Computed values

Within r²SCAN, tetragonal YLuNbAsO8 [I-4m2] is found to have a min. optical phonon freq. at Γ (imag. as negative) of 82.76 cm^-1, a mean high-frequency relative permittivity of 3.617, a direction-averaged n(0) of 1.902 and a birefringence (ne − no) of 0.162.
cubic LiNbOsSi (lithium niobium osmium silicide) [F-43m] was studied in r²SCAN, where its min. optical phonon freq. at Γ (imag. as negative) equals 214.1 cm^-1, its mean high-frequency relative permittivity equals 21.50, its direction-averaged n(0) equals 4.637 and its birefringence (ne − no) equals 0.000.